## AlSi2C2N in R3m, rhombohedral, temperature: 300
r²SCAN results
phonon thermal conductivity κph in the direction where it is highest, from the Boltzmann equation with r2SCAN at room temperature: 312.36 W m⁻¹ K⁻¹
isotope-pure κph at room temperature, averaged over directions (BTE, r2SCAN): 294.32 W m⁻¹ K⁻¹
Γ_4ph/Γ_total of heat-carrying phonons at room temperature (r2SCAN, BTE): 1.4 %
r2SCAN BTE mean free path Λ50 at 50% thermal conductivity accumulation at room temperature: 433.3 nm
lattice thermal conductivity along the a axis at room temperature from the Boltzmann transport equation with r2SCAN: 312.36 W m⁻¹ K⁻¹
phonon thermal conductivity along b at room temperature from r²SCAN Boltzmann transport calculations: 312.36 W m⁻¹ K⁻¹

## HfSnO4 in P21/c, (21-1) surface
r²SCAN results
surface energy γ: 1.49 J m⁻²